First-principles data

An O atom (neighbours Ga at 1.83 Å (which has 4 O), Ga at 1.93 Å (5 O), Zn at 1.95 Å (4 O)) in amorphous InGaZnO4 cooled from the melt at 270 K/ps (defect-free, quenched sample 4, 1 eV broadening, energy scale calibrated to ZnO's measured peak) was studied in r2SCAN with a full core hole (remark: such values missed their lab check; a learned potential made the glass), where its onset of the O K-edge absorption (where the cross-section reaches 0.25 Mb) equals 532.58 eV, its centroid of the O K-edge absorption (over 528 to 548 eV) equals 538.47 eV and its peak energy of the O K-edge absorption (the only peak) equals 535.2 eV.